According to GGA-PBEsol, Fr₂NbSeBr₅ in I4mm (remark: doubtful) has a hole eff. mass (directional harmonic avg.) of 1.977 m_0.

At the GGA-PBEsol level, the (101) facet of BaMn₂Bi₂ in I4/mmm (film thickness 4.3 Å) (remark: not the ground state) shows a net spin moment of 1.57 μB/atom.